formula	space group	case	theory	remark	result
silicon (100) surface, 2×1 dimer reconstruction, with one hydrogen atom on each dimer atom	-	reaction aniline → NHPh* + H* (by N-H scission, opening one of the surface's Si-Si bonds), 1.18 nm² cell	r2SCAN+rVV10	-	H-Si distance of the bond formed in the reaction, in the product geometry 1.49 angstrom; N-Si distance of the bond formed in the reaction, in the product geometry 1.74 angstrom
bare Ru(0001)	-	bis(ethylcyclopentadienyl)ruthenium adsorbed on a full inhibitor layer of butanal (bound by butanal → C4H7O* + ½ H2; 3.8 per nm²), less one molecule per cell,, 1.57 nm² cell	r2SCAN+rVV10	not checked against measurements; the inhibitors move aside, over an unknown barrier	energy of molecular adsorption, with negative values meaning bound -0.95 eV
wurtzite BeO	P6_3mc	P hopping between interstitial positions, path: the lowest for long-range travel, charge -1	DFT (PBEsol)	not checked against measurements	Em 0.98 eV
gas-phase reaction SiHMe(OEt)2 + HF → SiHMeF(OEt) + EtOH	-	-	transition-state theory on ωB97M-V//PBE0-D3(BJ)	not checked against measurements; the barrier from the reactants' complex may be much higher	log10 of the rate per molecule in s⁻¹ at a co-reactant partial pressure of 100 Pa and 200 °C -3.0; log10 of the rate per molecule in s⁻¹ at a co-reactant partial pressure of 100 Pa and 300 °C -2.1; log10 of the rate per molecule in s⁻¹ at a co-reactant partial pressure of 100 Pa and 400 °C -1.5
polar orthorhombic (Pca21) ZrO2 with Y on 6.25% of the cation sites and compensating vacancies on 1.56% of the O sites	-	(111) film at -3% biaxial strain, one quasi-random Zr30Y2O63 cell, uniform polarization reversal with the polar and spacer layers swapping roles	r2SCAN+rVV10	-	cell volume per cation at the saddle point 33.37 Å^3; calculated band-gap energy (at the transition state) 3.90 eV
a-InGaZnO4 at a low density of 5.24 g/cm³	-	H atom (neighbours Zn at 1.57 Å (which has 2 O), In at 2.26 Å (5 O); nearest O at 2.68 and 2.80 Å) at an O vacancy holding two H (charge 0; as two H on metals; the missing O was bonded to 1 In, 1 Ga and 1 Zn; nearest metals Ga at 1.7 Å, Zn at 1.8 Å, In at 2.7 Å, Zn at 2.8 Å and In at 3.5 Å)	LAK on r2SCAN geometries	such values missed their lab check, which had only other elements; a learned potential made the glass	quadrupolar coupling C_Q(²H) 0.078 MHz; quadrupolar asymmetry parameter ηQ 0.09
gas-phase dissociative electron attachment e⁻ + HfCl3(OtBu) → HfCl2(OtBu) + Cl⁻	-	-	PBE0-D3(BJ)//ωB97X-D3(BJ)	not checked against measurements	thermodynamic threshold (T = 0 K) 1.74 eV
Cu(111) (clean surface)	-	Cl atom (bonded to Ta, and to Cu of the surface; one of 4 alike) of intact adsorbed TaCl5, coverage 1.14 per nm²	RPBE ΔSCF on r2SCAN+rVV10 geometries	not checked against measurements	core-level shift (CLS) of Cl 2p3/2, after addition of the surface's pre-adsorption work function, with respect to Cl bonded to Ta and 2.32 Å from its heavy neighbour in the free TaCl5 molecule -2.09 eV
gas-phase reaction Si(OH)2 → Si(OH) + OH	-	-	a collision-limit estimate on PBE0-D3(BJ)	not checked against measurements	log10 of an upper bound on the high-pressure rate constant in s⁻¹ at 200 °C -38.0; log10 of an upper bound on the high-pressure rate constant in s⁻¹ at 300 °C -28.3; log10 of an upper bound on the high-pressure rate constant in s⁻¹ at 400 °C -21.4
amorphous Sc2O3	-	reaction Sc-O + H2O → Sc-OH + H-O of one molecule with one Sc-O bond, at one 2.31 Å bond picked as typical, with the attacked Sc bonded to 7 O, and the leaving O to 4 Sc at angles of 90°, 100° and 132° to the bond	r2SCAN on r2SCAN+rVV10 geometries	not checked against measurements; a learned potential made the glass; other bonds change too; the search is unsure in glasses with a metal	energy of the molecular precursor state relative to the gas-phase molecule plus the empty glass 1.05 eV
gas-phase addition pathway from WOF4 + HI to W(OH)F4I	-	-	PW6B95-D3(BJ)//ωB97X-D3(BJ)	not checked against measurements	enthalpy of the singlet transition state relative to the separated reactants at 298 K 90.3 kJ mol⁻¹
an O vacancy near the interface of SiO2 on the polar faces of GaN	-	5.9 Å into the amorphous SiO2 from interface 2, the N face, (000-1), of GaN against SiO2, at a site bonded to 2 Si	DFT (r2SCAN)	one site in one model; includes a wider rearrangement of the stack; not converged with the cell's size; the same calculation in HSE06 missed its lab check	effective correlation energy U_eff at charge state +1 -0.69 eV
amorphous form of In2O3	-	O atom (neighbours In at 2.07 Å (which has 5 O), In at 2.08 Å (6 O), In at 2.09 Å (5 O)), defect-free, quenched sample 2	r2SCAN ΔSCF	not checked against measurements; a learned potential made the glass	O 1s binding energy relative to the average for oxygen in the defect-free film -0.53 eV
Ba-doped anatase TiO2 with 1 Ba substituting for Ti and 1 oxygen vacancy per 16 formula units	-	lowest arrangement found, stress-free, space group Pm, the ideal anatase cell's axes a ≤ b, single domain at 0 K and fixed strain	DFT-LDA	the same calculation in r2SCAN+rVV10 missed its lab check; the anatase cell is partly reconstructed; a very soft mode makes the permittivity uncertain along one axis; functionals disagree on whether it's polar; the cell is polar, so this may be a frozen ferroelectric's response	minimum eigenvalue of the total (electronic + ionic) dielectric tensor 25.2; middle eigenvalue of the static dielectric tensor 46.9; static relative permittivity εr (maximum principal value) 131
bare Mo(110) slab	-	reaction MoOCl4 → MoOCl3* + Cl* at a full inhibitor layer of ethanol (bound by EtOH → C2H5O* + ½ H2; 5.9 per nm²), less one molecule per cell,, 1.54 nm² cell, gas at 10 Pa	transition-state theory on r2SCAN+rVV10	not checked against measurements; an upper limit; the inhibitors move aside, over an unknown barrier; the reference layer relaxed to a lower form; with estimated vibrations	log10 of the reaction probability per surface collision at 400 °C 0.0
Gd–Ti co-doped polar o-phase ZrO2 (Pca2_1) with Gd on 12.5% and Ti on 6.25% of cation sites, compensated by vacancies on 3.12% of O sites	-	stress-free, one quasi-random Zr26Gd4Ti2O62 cell	r2SCAN+rVV10	the polar phase is strongly distorted	Born effective charge Z* of Gd (average) 4.09 e; Born effective charge Z* of Zr (average) 5.34 e; Born effective charge Z* of Ti (average) 4.92 e; Born effective charge Z* of O (average) -2.66 e